Sc2Se3 in C2/c, monoclinic by r2SCAN + spin-orbit coupling -> valence-band split-off energy 0.42 eV, magnitude of the valence-band spin splitting 0.00 meV, coefficient α of the SOC-induced valence-band spin splitting 0.00 eV Å, spin splitting ΔCB 0.00 meV, linear spin-splitting coefficient of the conduction band 0.00 eV Å
defect zinc-blende Si3P4 by r2SCAN + spin-orbit coupling -> valence-band split-off energy 0.019 eV, magnitude of the valence-band spin splitting 0.00 meV, spin splitting ΔCB 0.00 meV
AgZn2AlSe4 in I-42m, tetragonal by r2SCAN + spin-orbit coupling -> valence-band split-off energy 0.25 eV, magnitude of the valence-band spin splitting 12 meV, coefficient α of the SOC-induced valence-band spin splitting 0.25 eV Å, spin splitting ΔCB 0.00 meV
TaMnCoAl in F-43m by r2SCAN + spin-orbit coupling -> valence-band split-off energy 0.044 eV, magnitude of the valence-band spin splitting 0.00 meV, spin splitting ΔCB 0.00 meV, linear spin-splitting coefficient of the conduction band 0.12 eV Å
Cd6GeO8 in Fm-3m by r2SCAN + spin-orbit coupling -> valence-band split-off energy 0.018 eV, magnitude of the valence-band spin splitting 0.00 meV, coefficient α of the SOC-induced valence-band spin splitting 0.00 eV Å, spin splitting ΔCB 0.00 meV, linear spin-splitting coefficient of the conduction band 0.00 eV Å
CsLiHgTe2 in I-4m2, tetragonal by r2SCAN + spin-orbit coupling -> valence-band split-off energy 0.77 eV, magnitude of the valence-band spin splitting 0.00 meV, spin splitting ΔCB 0.00 meV, linear spin-splitting coefficient of the conduction band 0.24 eV Å
Ca2CeHfAs4 in P2/m by r2SCAN + spin-orbit coupling -> valence-band split-off energy 0.11 eV, magnitude of the valence-band spin splitting 0.00 meV, coefficient α of the SOC-induced valence-band spin splitting 0.00 eV Å, spin splitting ΔCB 0.00 meV, linear spin-splitting coefficient of the conduction band 0.00 eV Å
HfSeS in P3m1, trigonal by r2SCAN + spin-orbit coupling -> valence-band split-off energy 0.39 eV, magnitude of the valence-band spin splitting 0.00 meV, spin splitting ΔCB 0.00 meV, linear spin-splitting coefficient of the conduction band 0.06 eV Å
zinc-blende ZnTe by r2SCAN + spin-orbit coupling -> valence-band split-off energy 0.87 eV, magnitude of the valence-band spin splitting 0.00 meV, spin splitting ΔCB 0.00 meV
NaZn2AlSe4 in I-42m, tetragonal by r2SCAN + spin-orbit coupling -> valence-band split-off energy 0.37 eV, magnitude of the valence-band spin splitting 4 meV, coefficient α of the SOC-induced valence-band spin splitting 0.14 eV Å, spin splitting ΔCB 0.00 meV
Cs2KHTe in P4/mmm, tetragonal by r2SCAN + spin-orbit coupling -> valence-band split-off energy 0.67 eV, magnitude of the valence-band spin splitting 0.00 meV, coefficient α of the SOC-induced valence-band spin splitting 0.00 eV Å, spin splitting ΔCB 0.00 meV, linear spin-splitting coefficient of the conduction band 0.00 eV Å
Cu3ScSe3 in R-3, rhombohedral by r2SCAN + spin-orbit coupling -> valence-band split-off energy 0.20 eV, magnitude of the valence-band spin splitting 0.00 meV, coefficient α of the SOC-induced valence-band spin splitting 0.00 eV Å, spin splitting ΔCB 0.00 meV, linear spin-splitting coefficient of the conduction band 0.00 eV Å